OFR2 run on ZnCdO2 (P-6m2) (remark: doubtful: the cell and its end members may not have kept one structure) finished: energy of mixing from CdO and ZnO in the P63/mmc structure = 121.1 meV/atom